Calculated properties

free pair of neutral fluorine and osmium atoms, lowest electronic state found, relative to the separate atoms; scalar-relativistic LDA (remark: not checked against measurements; lacks spin-orbit coupling, which matters here); interatomic potential energy U(r) at r = 1.4 Å: 0.259 eV; interatomic potential energy U(r) at r = 1.5 Å: -3.085 eV; interatomic potential energy U(r) at r = 1.6 Å: -4.788 eV
free pair of neutral lithium and selenium atoms, lowest electronic state found, relative to the separate atoms; scalar-relativistic MP2 (remark: not checked against measurements); interatomic potential energy U(r) at r = 0.8 Å: 52.59 eV; interatomic potential energy U(r) at r = 0.9 Å: 34.40 eV; interatomic potential energy U(r) at r = 1 Å: 23.30 eV; interatomic potential energy U(r) at r = 1.1 Å: 15.80 eV; interatomic potential energy U(r) at r = 1.2 Å: 10.40 eV; interatomic potential energy U(r) at r = 1.3 Å: 6.466 eV
free pair of neutral magnesium and cesium atoms, lowest electronic state found, relative to the separate atoms; scalar-relativistic ωB97M-V (remark: not checked against measurements); interatomic potential energy U(r) at r = 0.5 Å: 1243.5 eV; interatomic potential energy U(r) at r = 0.6 Å: 742.2 eV; interatomic potential energy U(r) at r = 0.7 Å: 458.6 eV; interatomic potential energy U(r) at r = 0.8 Å: 286.6 eV; interatomic potential energy U(r) at r = 0.9 Å: 185.6 eV; interatomic potential energy U(r) at r = 1 Å: 125.9 eV
free pair of neutral chlorine and cesium atoms, lowest electronic state found, relative to the separate atoms; scalar-relativistic PBE0 (remark: not checked against measurements); interatomic potential energy U(r) at r = 0.25 Å: 9627.4 eV; interatomic potential energy U(r) at r = 0.3 Å: 6361.4 eV; interatomic potential energy U(r) at r = 0.35 Å: 4286.5 eV; interatomic potential energy U(r) at r = 0.4 Å: 3009.3 eV; interatomic potential energy U(r) at r = 0.45 Å: 2192.4 eV; interatomic potential energy U(r) at r = 0.5 Å: 1647.6 eV